Simulation summary

monoclinic Sr2EuMoO6 [P21/c] was studied in r²SCAN, where its μ_Eu equals 6.32 Bohr magnetons and its μ_Mo equals 0.28 Bohr magnetons.
Within HSE06, hexagonal NH4MgBr3 [P63] is found to have a calculated energy band gap of 5.45 eV.
Within r²SCAN+U+rVV10, trigonal LiTlMnCl6 [P312] is found to have a m_e* in the ab plane of 0.47 m_e and a m_e* along c of 0.38 m_e.
orthorhombic Y2RuAuAl4 [Amm2] was studied in r²SCAN, where its bulk modulus B_0 equals 94 GPa.